First-principles data

According to r2SCAN, orthorhombic Sc2Zn3Si [Pmc21] has a shear modulus μ of 71 GPa and a modulus of elasticity in tension of 171 GPa.
According to r2SCAN+D4, rhombohedral Ga2S3 [R-3m] has a shear modulus μ of 26 GPa and a modulus of elasticity in tension of 65 GPa.
According to r2SCAN, hexagonal GdNi3AlB [P6/mmm] has a shear modulus μ of 69 GPa and a modulus of elasticity in tension of 180 GPa.
At the r2SCAN+rVV10 level, Sc3Sb2Se [Immm] shows a shear modulus μ of 48 GPa and a modulus of elasticity in tension of 118 GPa.
At the r2SCAN level, monoclinic Sr2PtAs2 [C2/m] shows a shear modulus μ of 31 GPa and a modulus of elasticity in tension of 80 GPa.
At the r2SCAN level, cubic AcNi2 [Fd-3m] shows a shear modulus μ of 24 GPa and a modulus of elasticity in tension of 67 GPa.
According to r2SCAN, InSb has a shear modulus μ of 23 GPa and a modulus of elasticity in tension of 58 GPa. Experiment gives InSb (F-43m) a shear modulus of 23 GPa (isotropic average) and a Young's modulus of 61.9 GPa (zincblende, isotropic polycrystal average).
At the r2SCAN level, hexagonal NaPO3NH3 [P63] shows a shear modulus μ of 30 GPa and a modulus of elasticity in tension of 73 GPa.
At the r2SCAN+rVV10 level, orthorhombic Ba3SiS5 [Pnma] shows a shear modulus μ of 25 GPa and a modulus of elasticity in tension of 63 GPa.
According to r2SCAN, monoclinic Ba2Zn2(PO4)2(SeO3) [P21/c] has a shear modulus μ of 27 GPa and a modulus of elasticity in tension of 70 GPa.
According to r2SCAN, CaMnFeGe2 [P4/nmm] has a shear modulus μ of 48 GPa and a modulus of elasticity in tension of 119 GPa.
According to r2SCAN, triclinic Ga7Sn8OsF40 [P-1] has a shear modulus μ of 19 GPa and a modulus of elasticity in tension of 46 GPa.